First-principles data

r²SCAN+U predicts that Li2UO3 (space group Cmmm) has a U-projected spin moment magnitude from a calculation with spin-orbit coupling of 1.57 μB. r²SCAN+U gives TlCoFeF6 (space group P-1) a Co-projected spin moment magnitude from a calculation with spin-orbit coupling of 2.62 μB and a Fe-projected spin moment magnitude from a calculation with spin-orbit coupling of 4.07 μB. r²SCAN predicts that W2CrIr9 (space group P4/mmm) has a Cr-projected spin moment magnitude from a calculation with spin-orbit coupling of 2.87 μB and a net μ_spin (SOC) of 2.71 μB per formula unit. r²SCAN+rVV10 gives Tl2CuHgCl6 (space group C2/m) a Cu-projected spin moment magnitude from a calculation with spin-orbit coupling of 0.55 μB. r²SCAN+U gives Li4MnSnW2O12 (space group P1) a Mn-projected spin moment magnitude from a calculation with spin-orbit coupling of 2.53 μB and a net μ_spin (SOC) of 3.00 μB per formula unit. r²SCAN predicts that FeCo3Pt (space group P2_1/m) has a Fe-projected spin moment magnitude from a calculation with spin-orbit coupling of 3.08 μB, a Co-projected spin moment magnitude from a calculation with spin-orbit coupling of 1.98 μB, a Pt-projected spin moment magnitude from a calculation with spin-orbit coupling of 0.37 μB and a net μ_spin (SOC) of 8.92 μB per formula unit. r²SCAN gives Cu2HgMnSe4 (space group I-42m) a Cu-projected spin moment magnitude from a calculation with spin-orbit coupling of 0.25 μB, a Mn-projected spin moment magnitude from a calculation with spin-orbit coupling of 3.85 μB and a net μ_spin (SOC) of 3.01 μB per formula unit. r²SCAN+U predicts that Na2PbNpF8 (space group Pmmm) has a Np-projected spin moment magnitude from a calculation with spin-orbit coupling of 2.50 μB and a net μ_spin (SOC) of 2.89 μB per formula unit. r²SCAN+U gives Ra2MnGe2O7 (space group P-42_1m) a Mn-projected spin moment magnitude from a calculation with spin-orbit coupling of 4.09 μB. r²SCAN+rVV10 gives Rb2KUSe4 (space group P2/m) a U-projected spin moment magnitude from a calculation with spin-orbit coupling of 1.20 μB. r²SCAN+rVV10 gives Rb2PbPuTe4 (space group P2/m) a Pu-projected spin moment magnitude from a calculation with spin-orbit coupling of 4.35 μB. r²SCAN+rVV10 gives Cs3GaU3S8 (space group R-3m) a U-projected spin moment magnitude from a calculation with spin-orbit coupling of 1.80 μB and a net μ_spin (SOC) of 5.66 μB per formula unit. r²SCAN+rVV10 predicts that Rb2CeThS4 (space group P2/m) has a Ce-projected spin moment magnitude from a calculation with spin-orbit coupling of 1.08 μB. r²SCAN+U predicts that NaInPu2Cl8 (space group P2/m) has a Pu-projected spin moment magnitude from a calculation with spin-orbit coupling of 4.53 μB. r²SCAN gives Li2PuSe3 (space group C2/m) a Pu-projected spin moment magnitude from a calculation with spin-orbit coupling of 3.98 μB. r²SCAN+rVV10 gives TaW2Se2S4 (space group P3m1) a Ta-projected spin moment magnitude from a calculation with spin-orbit coupling of 0.34 μB and a net μ_spin (SOC) of 0.76 μB per formula unit. r²SCAN+rVV10 gives Pu3TeBr7 (space group P3m1) a Pu-projected spin moment magnitude from a calculation with spin-orbit coupling of 4.66 μB and a net μ_spin (SOC) of 14.58 μB per formula unit. r²SCAN gives TiNiPt6 (space group P4/mmm) a Ni-projected spin moment magnitude from a calculation with spin-orbit coupling of 1.04 μB. r²SCAN predicts that AuF4 (space group Fdd2) has an Au-projected spin moment magnitude from a calculation with spin-orbit coupling of 0.34 μB. r²SCAN+rVV10 gives MnSn2S3 (space group Pnma) a Mn-projected spin moment magnitude from a calculation with spin-orbit coupling of 4.07 μB. r²SCAN+rVV10 gives Mn2PdTe4 (space group Fd-3m) a Mn-projected spin moment magnitude from a calculation with spin-orbit coupling of 3.78 μB, a Pd-projected spin moment magnitude from a calculation with spin-orbit coupling of 0.31 μB, a Te-projected spin moment magnitude from a calculation with spin-orbit coupling of 0.15 μB and a net μ_spin (SOC) of 6.45 μB per formula unit. r²SCAN+U gives TlCe(SO4)2 (space group R-3m) a Ce-projected spin moment magnitude from a calculation with spin-orbit coupling of 0.96 μB and a net μ_spin (SOC) of 0.99 μB per formula unit. r²SCAN+rVV10 predicts that Na3CeSn2Se6 (space group C2/m) has a Ce-projected spin moment magnitude from a calculation with spin-orbit coupling of 0.27 μB. r²SCAN+rVV10 gives Tl2Pb3US6 (space group C2/m) a U-projected spin moment magnitude from a calculation with spin-orbit coupling of 1.79 μB. r²SCAN+U predicts that RbCaUI6 (space group P-31c) has a U-projected spin moment magnitude from a calculation with spin-orbit coupling of 2.76 μB and a net μ_spin (SOC) of 2.90 μB per formula unit. r²SCAN predicts that NbNi4Ir (space group F-43m) has a Ni-projected spin moment magnitude from a calculation with spin-orbit coupling of 0.42 μB, an Ir-projected spin moment magnitude from a calculation with spin-orbit coupling of 0.27 μB and a net μ_spin (SOC) of 1.67 μB per formula unit. r²SCAN gives YHf2Fe9 (space group R-3m) an Y-projected spin moment magnitude from a calculation with spin-orbit coupling of 0.34 μB, a Hf-projected spin moment magnitude from a calculation with spin-orbit coupling of 0.64 μB and a net μ_spin (SOC) of 18.28 μB per formula unit. r²SCAN+U predicts that NpO3 (space group I4/mcm) has a Np-projected spin moment magnitude from a calculation with spin-orbit coupling of 0.88 μB. r²SCAN gives Ti5VIr4 (space group Pmma) a V-projected spin moment magnitude from a calculation with spin-orbit coupling of 1.49 μB. r²SCAN+U predicts that Tl2CuNiCl6 (space group I4/mmm) has a Cu-projected spin moment magnitude from a calculation with spin-orbit coupling of 0.50 μB and a Ni-projected spin moment magnitude from a calculation with spin-orbit coupling of 1.60 μB. r²SCAN gives Mn2Sb3Te (space group Pm) a Mn-projected spin moment magnitude from a calculation with spin-orbit coupling of 3.78 μB. r²SCAN gives RhPd2Pt (space group P4/mmm) a Rh-projected spin moment magnitude from a calculation with spin-orbit coupling of 0.91 μB, a Pd-projected spin moment magnitude from a calculation with spin-orbit coupling of 0.39 μB, a Pt-projected spin moment magnitude from a calculation with spin-orbit coupling of 0.36 μB and a net μ_spin (SOC) of 1.98 μB per formula unit.